DFT results

crystal  symmetry  case  functional  remark  computed bandgap energy [eV]
Ba8Ca  I4/mmm  (101) surface, 11.2 Å film  r²SCAN+SOC  -  0.0
BeHgS2  Pna21  (100) surface, 6.4 Å film  HSE06  -  3.0
La2AgAu  Pmn21  -  HSE06  -  0.0
ScMnSi  Pnma  -  PBEsol  -  0.0
ordered PbTe0.5S0.5  Pmmm  -  r2SCAN  -  0.5
CdCoOS  -  (100)-cut slab, about 11 Å thick (on the ordered crystal's own axes), with Zn for the outermost Cd  HSE06  doubtful: the cells may differ in a second way, such as a distortion that only some of them made, so their differences needn't come from the stated change  1.0
CoV  Pm-3m  -  optB86b-vdW+SOC  -  0.0
W2Cr4GeSi  P4/mmm  -  HSE06  -  0.0
NaCoF3  Pnma  (100)-oriented surface, 8.4 Å film  PBEsol  not the ground state; doubtful: the gap is so narrow that the bands may be crossed or inverted  0.1
Y2Ni2Cu3  C2/m  (100)-oriented surface, 13.2 Å film  HISS  -  0.0
MnCr2TaO8  Cmmm  -  HSE06  not the ground state; doubtful  0.4
selenium  -  (001)-cut slab, about 11 Å thick, with Te for the outermost Se  LDA  -  0.0
Rb2TeO2F4  C2/m  (110)-oriented surface, 5.2 Å film  GW (G₀W₀@r²SCAN)  doubtful  7.5
Sc2ZrCo3  P4/mmm  (101)-oriented surface, 11.8 Å film  HSE06  -  0.0
BaCu2Al  Pmmn  -  HSE12  -  0.0
In3Ga2P4Sb  Cm  -  r2SCAN  -  0.7